DFT results

Task: estimate the r2SCAN+rVV10 result for a short-circuited RuAl(110)/Hf<sub>0.5</sub>Zr<sub>0.5</sub>O<sub>2</sub>(001)/RuAl(110) capacitor with a ferroelectric Pca2_1 film (8 cation planes thick, ordered alloy, CsCl-type RuAl strained to fit the film, abrupt single-domain model, polarization counted from cubic fluorite, with 1/2 O added and 1/2 H added for each outermost cation at its top interface, polarized away from the top interface) (remark: not checked against measurements).
Answer: normalized out-of-plane polarization P/P<sub>bulk</sub> in the middle of the film 101 %

Q: What does r2SCAN+rVV10 give for a short-circuited Mo(110)/wurtzite Al<sub>0.67</sub>Sc<sub>0.33</sub>N(0001)/Mo(110) capacitor (8 cation planes thick, ordered alloy with zigzag chains of the rarer cation, bcc Mo strained to fit the film, abrupt single-domain model, with 1 N removed and 1 O added for each outermost cation at its top interface, polarized toward the top interface) (remark: not checked against measurements)?
A: The normalized out-of-plane polarization P/P<sub>bulk</sub> in the middle of the film is 99 %.